Formula & Case & Method & Remark & Result \\
\hline
gas-phase ion-pair formation e⁻ + Ir(NMe2) → Ir⁻ + NMe2⁺ + e⁻ & - & ωB97M-V//ωB97X-D3(BJ) & not checked against measurements; a ground state's spin is unsure; the ion is taken intact, though it has a lower isomer & thermochemical reaction threshold ΔE(0 K) 10.16 eV \\
tetragonal (P42/nmc) Hf$_{0.5}$Zr$_{0.5}$O$_2$:Ba with Ba at a cation-site fraction of 3.12% and compensating V_O at an O-site fraction of 1.56% & epitaxially strained to the (111) plane of the polar phase at +1% biaxial strain, in its own lowest-energy orientation, single Zr$_{16}$Hf$_{15}$BaO$_{63}$ SQS & r2SCAN+rVV10 & the tetragonal cell is distorted, and is tetragonal only on average & average Z*$_{Born}$(Ba) 2.81 e; average Z*$_{Born}$(Hf) 5.27 e; average Z*$_{Born}$(Zr) 5.34 e; average Z*$_{Born}$(O) -2.66 e \\
Fe on Mo's site beside a vacancy of S in free-standing monolayer 2H-MoS2 & - & HSE & such sites, shapes and spins missed their lab check & nearest-neighbor distance of the Fe atom (to S) in the +1 charge state 2.25 Å; Bader charge of the Fe atom in charge state +1 0.86 e; total magnetic moment (spin only) in charge state 0 2 μ_B; nearest-neighbor distance of the Fe atom (to S) in the 0 charge state 2.25 Å; Bader charge of the Fe atom in charge state 0 0.87 e; nearest-neighbor distance of the Fe atom (to S) in the -1 charge state 2.24 Å \\
C6* (chain) → CCCC* + C2* on Rh(111) & chain-C6: a chain of bare carbon atoms & harmonic transition-state theory on optB88-vdW//rev-vdW-DF2 & the same calculation in rev-vdW-DF2 missed its lab check on barriers & log10(k$_f$/s⁻¹) at 200 °C -5.5; log10(k$_f$/s⁻¹) at 300 °C -2.4; log10(k$_f$/s⁻¹) at 400 °C -0.2; log₁₀(k_−1/s⁻¹), reverse step, per site with θ = 1 for each reacting adsorbate, T = 300 °C 1.7 \\
reaction Ti(CH3)Cl3(g) + 2 [AlI3]2(g) + 13/2 H2(g) → TiAl(s) + 3 AlCl(g) + CH4(g) + 12 HI(g) & - & r2SCAN+rVV10//rev-vdW-DF2 & this method missed its lab check, putting depositions too far uphill & electronic energy change of the reaction, ΔE 18.17 eV; Δ$_r$G at 200 °C, p$_i$ = 1 bar for every gas 13.10 eV; Δ$_r$G at 300 °C, p$_i$ = 1 bar for every gas 12.13 eV; Δ$_r$G at 400 °C, p$_i$ = 1 bar for every gas 11.19 eV \\
amorphous In-Ga-Zn oxide (In:Ga:Zn = 3:2:1) & In atom (bonded to 5 O; 2.71 Å from the defect) at interstitial H (charge +1; as a hydroxyl; nearest metals In at 2.5 Å, In at 2.7 Å, In at 2.7 Å, In at 2.9 Å and Ga at 2.9 Å) & r²SCAN & not checked against measurements; a learned potential made the glass; without the cell's charged background, about 0.2 eV higher per unit of positive charge; with the core hole its sign may differ & initial-state ΔBE(In 1s) vs. the In mean in the defect-free film 0.28 eV; defect-induced initial-state shift in the In 1s binding energy of the same atom 0.05 eV \\
bare (100) face of TiN & C atom (bonded to 3 H and C; one of 2 alike) of intact adsorbed tricarbonyl(2,3-dimethylbutadiene)ruthenium, at a coverage of 0.86/nm² & r2SCAN on r2SCAN+rVV10 geometries & - & C Bader charge (ground state) 0.03 e \\
strontium-doped wurtzite ZnO (16.7% of cation sites) & cell and ions relaxed to zero stress, single Zn$_{40}$Sr$_8$O$_{48}$ SQS cell & r²SCAN & not checked against measurements & c-axis longitudinal speed of sound under open-circuit conditions 5.77 km s⁻¹ \\
a-InGaZnO$_4$ at a low density of 4.75 g/cm³ & O atom (bonded to 2 In, 1 Ga and 1 Zn; 3.03 Å from the defect) at an O vacancy (charge +2; the missing O was bonded to 2 In and 1 Zn; nearest metals In at 2.5 Å, Zn at 2.6 Å, In at 2.7 Å, Ga at 3.3 Å and Ga at 3.6 Å) & r²SCAN & such values missed their lab check; a learned potential made the glass; the structure isn't a minimum in HSE06; includes a lasting rearrangement of the glass; the sign means little, as η is near 1 & C_Q (e²qQ/h) of ¹⁷O 3.32 MHz; asymmetry parameter η of the electric field gradient tensor 0.96 \\
bare tungsten(110) & Mo(CO)6 adsorbed on a full inhibitor layer of trimethoxy(propyl)silane (bound by Si(nPr)(OMe)3 → SiC5H13O2* + CH2O* + ½ H2; 2.0 per nm²), less one molecule per cell,, 1.48 nm² supercell & r2SCAN+rVV10 & not checked against measurements; the reference layer relaxed to a lower form & ΔE$_{ads}$ for the molecularly adsorbed state (negative = stable) -0.80 eV \\
interface model of orthorhombic HfO$_2$(100) on a-SiO$_2$ & interstitial O (charge -2; 4.1 Å into the amorphous SiO2 from the interface; nearest its centre are O at 0.0 Å, Si at 1.6 Å and Si at 1.7 Å) in a stack & PBEsol on HSE06 geometries & atoms' shifts narrowly missed their lab check; one small model of the interface; atoms move off their sites & defect-induced initial-state ΔE$_B$(Si 2p) for one atom at a distance of 1.6 Å from the defect center -0.86 eV; defect-induced initial-state ΔE$_B$(Si 2p) for one atom at a distance of 1.7 Å from the defect center -1.37 eV; defect-induced initial-state ΔE$_B$(O 1s) for one atom at a distance of 2.4 Å from the defect center -2.47 eV; initial-state O 1s core-electron binding energy shift (ΔCEBE) induced by the defect on one atom lying 2.5 Å from its centre, the lower in value of 2 classes at that radius -1.84 eV; defect-induced O 1s XPS binding energy shift in the initial-state approximation for the one atom of the higher-valued of 2 types located 2.5 Å from the center of the defect -0.96 eV; defect-induced initial-state ΔE$_B$(O 1s) for one atom at a distance of 2.7 Å from the defect center -0.64 eV \\
reaction CHCHCCHCHO* + O* → CHCHCCHCO* + OH* on the Cu(111) surface & - & optB88-vdW//rev-vdW-DF2 & not checked against measurements & Δ$_r$E for separately adsorbed species -0.03 eV \\